crystal; space group; case; functional; remark; result
Cs1 O8 P2 Sb1; P-3; chlorine substituting for oxygen (Cl_O), Wyckoff position 2d (1/3, 2/3, 0.15), most favorable growth conditions for the defect; r2SCAN with HSE06 band edges; -; "formation energy at the VBM for charge state +1 -1.42 eV; formation energy at the VBM for charge state -1 5.30 eV"
Ba5V3O12F apatite; -; vacancy on the fluorine sublattice (v_F), optimal growth conditions for forming the defect; r2SCAN with HSE06 band edges; -; defect formation energy at mid-gap -1.15 eV
β-Si3N4; -; carbon substituting for nitrogen neighboring oxygen substituting for nitrogen (C_N–O_N); HSE06; "C_N–O_N(-2) has rearranged away from the named sites; the host may rearrange around C_N–O_N(-2); shallow levels aren't counted"; min. stable charge state -2 e
Al1 O6 Sc3; R-3; (21-34) slab, ScO-terminated, with ScO2 beneath; r2SCAN; -; "outward shift δz of outer O atoms with respect to mid-slab -0.02 Å; outward shift δz of outer Sc atoms with respect to mid-slab -0.30 Å"
half-Heusler ScRhTe; -; (100) slab, terminated by half a layer of Rh, with ScTe beneath, from the bulk band edges; HSE06; -; CBM depth below vacuum 2.78 eV
Al1 N2 Ti1; P4/mmm; isolated Si impurity; r2SCAN; "it replaces Ti; with a chemical potential of -2.86 eV for the replaced atom"; solution energy relative to the elemental solute 0.04 eV
Ho3 Pr1 S6; P21/m; (001) slab, S-terminated, with HoS beneath; r2SCAN; -; outward shift δz of outer S atoms with respect to mid-slab 0.10 Å
2H-CuAlO2; P63/mmc; (10-10) slab, CuO2-terminated, with 2 Al beneath; r2SCAN; -; "position of filled surface states above the valence band edge 0.44 eV; scalar surface stress ½ Tr f (positive if tensile) 2.0 N/m"